{"formula": "MoPdPt₁₄", "sg": "No. 123", "xc": "DFT-r2SCAN", "bare plasma frequency ω_pl [eV]": 4.42, "RMS Fermi velocity [×10⁵ m/s]": 2.85, "ρλ [×10⁻¹⁶ Ω m²]": 8.22, "plasma frequency along the direction where it is lowest [eV]": 3.79, "Drude plasma energy (maximum over directions) [eV]": 4.70, "ρλ along the most favorable axis [×10⁻¹⁶ Ω m²]": 7.65}
{"formula": "V₆AlAs", "sg": "No. 200", "xc": "DFT-r2SCAN", "V_zz at the V nucleus [×10²¹ V/m²]": -3.06, "EFG asymmetry (V)": 0.03, "modulus of the vanadium nuclear quadrupole coupling e²Qq/h [MHz]": 3.84, "V NQR frequency ν_NQR (highest line) [MHz]": 0.824, "V_zz at the Al nucleus [×10²¹ V/m²]": 0.00, "V_zz at the As nucleus [×10²¹ V/m²]": 0.00}
{"formula": "ScSeCl", "sg": "P42/mmc", "xc": "r²SCAN+rVV10", "E_form [eV atom⁻¹]": -2.19}
{"formula": "Sr₃RhGe₃", "sg": "No. 63", "xc": "DFT-r2SCAN", "partial DOS of Sr 4d states at E_F per eV and Sr atom": 0.33, "partial DOS of Rh 4d states at E_F per eV and Rh atom": 0.92, "partial DOS of Ge 4s states at E_F per eV and Ge atom": 0.022, "partial DOS of Ge 4p states at E_F per eV and Ge atom": 0.53}